Crystal	Symmetry	System	Functional	Remark	Specific surface energy [J m⁻²]
(001) TiCuSb surface	I4/mmm	6.7 Å film	DFT-HSE06	doubtful: it includes the strain energy of another functional's geometry	0.91
(100) RuSn2 surface	I4/mcm	6.4 Å film	r2SCAN+SOC	-	0.92
BeCN2	I-42d	(110) surface, 10.9 Å film	DFT-PBEsol	-	0.31
CoNi3	R-3m	(11-20) surface, 4.9 Å film	DFT-r2SCAN	-	2.55
(110) RhPt surface	I41/amd	9.5 Å film	DFT-HSE06	doubtful: it includes the strain energy of another functional's geometry	2.29
GdCoSi3	I4mm	(100) surface, 6.0 Å film	DFT-PBEsol	-	1.55
(10-10) MgCuP surface	P-62m	16.3 Å film	DFT-r2SCAN	-	1.12
TiPo	P63/mmc	(11-20) surface, 9.3 Å film	DFT-HSE06	doubtful: it includes the strain energy of another functional's geometry	0.55
(10-10) HfTiGe surface	P-62m	12.1 Å film	PET-OMat-S (machine-learned potential)	-	2.03
(001) Ba2IrO4 surface	I4/mmm	13.2 Å film	DFT-r2SCAN	-	0.49
(10-10) VNi3 surface	P63/mmc	8.5 Å film	DFT-PBEsol	-	2.66
(101) Hf3Ge2 surface	P4/mbm	9.7 Å film	MS1	doubtful: it includes the strain energy of another functional's geometry	2.24
(100) RbCl2 surface	I4/mmm	6.7 Å film	DFT-HSE06	-	0.26
Nb5Pd4As4	I4/m	(110) surface, 14.8 Å film	DFT-r2SCAN	-	1.43
(100) BaMg2Sn2 surface	P4/nmm	4.9 Å film	DFT-HSE06	doubtful: it includes the strain energy of another functional's geometry	0.67
(10-10) MnHfSb2 surface	P-3m1	3.4 Å film	BLYP	doubtful: it includes the strain energy of another functional's geometry	0.63
(001) tin dioxide surface	Pnma	5.6 Å film	vdW-DF2	doubtful: it includes the strain energy of another functional's geometry	0.70
(110) yttrium tantalate surface	I41md	12.2 Å film	DFT-PBEsol	-	0.92
MgSc2Zn	P4mm	(110) surface, 4.4 Å film	DFT-r2SCAN	-	1.09
(11-20) ScZrSnC surface	P-6m2	5.0 Å film	DFT (LDA)	doubtful: it includes the strain energy of another functional's geometry	2.06
(11-20) AuInSn2 surface	R3m	8.7 Å film	PET-OMAD-S (machine-learned potential)	-	0.45
(100) InAl2As2Sb surface	I-4m2	4.2 Å film	DFT-PBEsol	-	0.55
(001) tin niobate surface	C2/c	8.3 Å film	DFT-r2SCAN	-	0.78
RuIr8	I4/mmm	(110) surface, 22.9 Å film	DFT-HSE06	doubtful: it includes the strain energy of another functional's geometry	3.35
(110) La4YIn5 surface	P4/mmm	5.4 Å film	DFT-r2SCAN	-	0.82
(010) Y2ZnSn surface	P21/m	6.3 Å film	BEEF-vdW	doubtful: it includes the strain energy of another functional's geometry	1.05
(11-20) Zr2Ni3CuGa2 surface	P3m1	4.1 Å film	SevenNet-0 (machine-learned potential)	-	1.51
(100) ordered Cd0.5Zn0.5O surface	Pna21	14.7 Å film	r2SCAN+rVV10	-	1.14
LuSeO3Cl	Pnma	(010) surface, 10.2 Å film	DFT-HSE06	-	0.39
(001) MgV4S8 surface	F-43m	9.7 Å film	DFT (LDA)	doubtful: it includes the strain energy of another functional's geometry	0.53
(001) LaRhGe surface	C2/m	20.7 Å film	DFT-PBEsol	-	0.88
(010) TiCoNi4Al4 surface	Cm	6.1 Å film	DFT-HSE06	doubtful: it includes the strain energy of another functional's geometry	1.85